Simulation summary

| formula | space group | functional | remark | E_f [eV per atom] | experimental value |
|---|---|---|---|---|---|
| Li2IrWO6 | R-3 | LDA | doubtful: it includes the strain energy of another functional's geometry | -2.16 | - |
| rock-salt titanium mononitride | - | PBE+SOC | - | -1.72 | formation enthalpy -338 kJ/mol (rock-salt (B1), 293 K) |
| hexagonal C₂SiTa₃ | P6₃/mmc, hexagonal | r²SCAN | - | -0.61 | - |
| MoSi | P213 | r²SCAN | - | -0.32 | - |